First-principles data

| formula | system | theory | remark | QCC C_Q for Zn-67 [MHz] |
|---|---|---|---|---|
| amorphous InGaZnO4 of low density (4.75 g/cm³) | Zn atom (bonded to 4 O; 3.19 Å from the defect) at interstitial H (charge -1; as a hydroxyl; nearest metals In at 2.5 Å, Zn at 2.5 Å, In at 2.8 Å, Ga at 2.9 Å and In at 3.0 Å) | HSE06 on r2SCAN geometries | such values missed their lab check; a learned potential made the glass; metals trap two of the electrons, and in HSE06 such forms are almost never as stable as charge +1; the sign means little, as η is near 1 | -18.4 |